Calculated properties

compound; case; method; remark; result
isomerization of the cyclic adsorbate cyclo[CCHCHCHCH]* to ring-opened CHCHCHCHC* on Ir(111); -; rev-vdW-DF2; not checked against measurements; reaction energy with each species adsorbed separately -0.77 eV
dehydrated amorphous SiO2 with 1.4 free OH groups per nm² and strained, exposed Si atoms; reaction Si3H8 → SiH(SiH3)2* + H* (opening one of the surface's Si-O bonds), 1.45 nm² cell; ωB97M-V//r2SCAN+rVV10; "not checked against measurements; one patch of a glass that a learned potential made; the slab has a lower form"; E(adsorbed products) − E(separated reactants) -1.81 eV
surface reaction [Al(N(CH3)2)Br]_ad → [Al(N(CH3)2)]_ad + Br_ad on γ-TiAl(110) terminated by Al; -; optB88-vdW//rev-vdW-DF2; this method puts whole depositions too far uphill; reaction energy with each species adsorbed separately 0.80 eV
elementary step CH3NCH* + * → CH3NC* + H* on Ru(0001); -; rev-vdW-DF2; not checked against measurements; reaction energy with each species adsorbed separately 0.06 eV
Mo(C6H6)(CO)3* → Mo(C6H6)(CO)2* + CO* on Mo(110) precovered with 11.4 O atoms/nm²; 1.75 nm² cell; r2SCAN+rVV10//rev-vdW-DF2; "this method puts whole depositions too far uphill; the layer rearranges into a higher form than its reference, and a lower one may exist; the layer has a lower arrangement that the search missed"; reaction energy with each species adsorbed separately -1.19 eV
reaction RhCl3* + AlI2* → AlClI2* + RhCl2* on the Al/Rh-terminated RhAl(110) surface; -; RPBE//rev-vdW-DF2; "this method puts whole depositions too far uphill; a pose with a barely broken bond is lower"; reaction energy with each species adsorbed separately -0.96 eV
clean Si(001)-2x1 with its in-plane lattice constant changed by +3.0%; reaction Sn (adatom) + Si (top layer) → Sn (top layer) + Si (adatom) (an adatom's exchange into the top layer), 2.51 nm² cell; r2SCAN+rVV10; not checked against measurements; reaction energy (negative = exothermic) 0.15 eV
Cl loss from adsorbed SiCl2N(C(CH3)(NCH(CH3)2))(CH(CH3)2) to give SiClN(C(CH3)(NCH(CH3)2))(CH(CH3)2)* and Cl* on the Si termination of CoSi2(111); -; optB88-vdW//rev-vdW-DF2; not checked against measurements; reaction energy with each species adsorbed separately 0.09 eV
clean copper (111) surface; reaction benzotriazole → C6H4N3* + H* (by C-H scission), 0.88 nm² cell; r2SCAN+rVV10; not checked against measurements; E(adsorbed products) − E(separated reactants) -0.78 eV
loss of chlorine from Al(N(CH3)2)2Cl* to form Al(N(CH3)2)2* and Cl* on aluminum-terminated Al3Ta(110); -; r2SCAN+rVV10//rev-vdW-DF2; this method puts whole depositions too far uphill; reaction energy with each species adsorbed separately 0.75 eV
reaction Nb(N(CH3)2)5* → Nb(CH3NCH2)(N(CH3)2)4* + H* on Si-terminated NbSi2(10-12); -; rev-vdW-DF2; this method puts whole depositions too far uphill; reaction energy with each species adsorbed separately -0.88 eV
clean GaAs(110); reaction Al (adatom) + Ga (top layer) → Al (top layer) + Ga (adatom) (an adatom's exchange into the top layer), 1.35 nm² cell; HSE06-D3(BJ)//r2SCAN+rVV10; not checked against measurements; reaction energy (negative = exothermic) -0.68 eV
amorphous HfO2 film surface with an areal OH density of 6.7/nm²; reaction HfCp2Me2 → Hf(C5H5)2Me* + Me* (HfCp2Me2 = bis(cyclopentadienyl)dimethylhafnium), 1.19 nm² cell; optB88-vdW//r2SCAN+rVV10; "not checked against measurements; one patch of a glass that a learned potential made"; E(adsorbed products) − E(separated reactants) -1.03 eV
cleavage of adsorbed SiClF into adsorbed SiF and one Cl adatom on the Si-terminated (021) face of TiSi2 in the C49 structure (lattice constants ordered a < c < b); -; r2SCAN+rVV10//rev-vdW-DF2; not checked against measurements; reaction energy with each species adsorbed separately -0.59 eV
elementary step *WF6 + *BH2 → *WF5 + *BH2F on the W(110) surface; -; RPBE//rev-vdW-DF2; "this method puts whole depositions too far uphill; an adsorbed state has a lower form, perhaps behind a barrier"; reaction energy with each species adsorbed separately -1.39 eV
SiCl2F2(ads) → SiClF2(ads) + Cl(ads) on Si-terminated RhSi(011) (MnP type, axes b < a < c); -; rev-vdW-DF2; not checked against measurements; reaction energy with each species adsorbed separately -1.33 eV
reaction Cu(acac)2* → Cu(CH3C(O)CHC(CH2)O)(acac)* + H* on Al-terminated θ-CuAl2(001); acac: acetylacetonate; r2SCAN+rVV10//rev-vdW-DF2; "this method puts whole depositions too far uphill; a bond is so stretched that an adsorbate may be little more than its pieces; the surface itself rearranges"; reaction energy with each species adsorbed separately -0.58 eV
CH3NCH2(ads) → CH3NCH(ads) + H(ads) on Ni-terminated δ-Ni2Si(100) (axes b < a < c); -; RPBE//rev-vdW-DF2; not checked against measurements; reaction energy with each species adsorbed separately 0.12 eV
conversion of cyclo[C(CH3)(SiH3)CHCHCHCH]* to cyclo[C(CH3)(SiH2)CHCHCHCH]* + H* over PtSi(011) (Si-terminated, axes chosen so that b < a < c); -; rev-vdW-DF2; not checked against measurements; reaction energy with each species adsorbed separately -1.21 eV
vitreous La2Si2O7; reaction La-O + HF → La-F + H-O of one molecule with one La-O bond, at one 2.36 Å bond picked for a low transition state and for a low product, with the attacked La bonded to 7 O, and the leaving O to 3 La at angles of 109° and 110° to the bond; r2SCAN+rVV10; "this method missed its lab check on reaction energies; a learned potential made the glass; other bonds change too; the search is unsure in glasses with a metal; the molecule falls apart with no barrier; the attacked bond doesn't fully break"; reaction energy relative to the gas-phase molecule and the pristine glass (negative = exothermic) -2.69 eV
a-Si3N4 surface bearing 4.3 NH2 groups and 4.3 NH groups per nm²; "reaction N-H* + MoCl5 → N-MoCl4* + HCl at a full inhibitor layer of acetic acid (bound by AcOH + NH2* → C2H3O2* + NH3; 4.3 per nm²), less one molecule per cell,, 1.16 nm² cell"; optB88-vdW//r2SCAN+rVV10; "not checked against measurements; its edge-sharing tetrahedra may be unusually reactive; one patch of a glass that a learned potential made; the by-product is still bonded; the slab has a lower form"; reaction energy ΔEr from isolated reactants to the intermediate before by-product release -1.29 eV
native cobalt oxide, modelled as wurtzite CoO(0001) with 5.7 bridging OH/nm²; "reaction [C5H7O2]* + HfCl4 → Cl* + [C5H7O2]HfCl3* at a full inhibitor layer of acetylacetone (enol) (bound by Hacac + OH* → C5H7O2* + H2O; 2.8 per nm²), 1.40 nm² cell"; optB88-vdW//r2SCAN+rVV10; "not checked against measurements; other bonds change too; this method nearly closes the oxide's gap"; E(adsorbed products) − E(separated reactants) -2.59 eV
amorphous Al2O3 with 7.2 OH per nm², carrying the product of Mo(cht)(CO)3 → Mo(cht)(CO)2* + CO; reaction Mo(cht)(CO)2* + H2 → Mo(cht)(CO)(H2)* + CO, 1.11 nm² cell; rev-vdW-DF2//r2SCAN+rVV10; "not checked against measurements; one patch of a glass that a learned potential made; the slab has a lower form"; "E(adsorbed products) − E(separated reactants) 1.13 eV; ΔEr for non-interacting reactants going to non-interacting products 1.34 eV; energy cost of desorbing the volatile by-product 0.22 eV"
reaction Ti(CH3)(Cp)* → Ti(Cp)* + CH3* on Al-terminated Al3Ti(110); -; r2SCAN+rVV10//rev-vdW-DF2; this method puts whole depositions too far uphill; reaction energy with each species adsorbed separately -0.28 eV